According to r2SCAN + harmonic transition-state theory, Br migration by the interstitial mechanism in MoN (Pnma) (at rest Br takes a site of N and pushes that atom out, in the fastest direction, along [010]) (remark: not checked against measurements; the small cell strains the interstitial, raising its energy; the small cell strains the saddle, raising its energy; the barrier along one axis is at rougher settings; one hop wasn't confirmed by a DFT saddle, so a barrier may be higher; a lower path may have been missed; most of the impurity would be trapped at vacancies, so a measured diffusivity would be lower) has a common logarithm of the diffusion constant in m² s⁻¹ at 100 °C of -72.1, a common logarithm of the diffusion constant in m² s⁻¹ at 400 °C of -43.2, a common logarithm of the diffusion constant in m² s⁻¹ at 800 °C of -29.8, an activation energy for diffusion from the Arrhenius slope at 400 °C of 4.80 eV and a log10 of the diffusion pre-exponential factor D_0 (m²/s) at 400 °C of -7.3.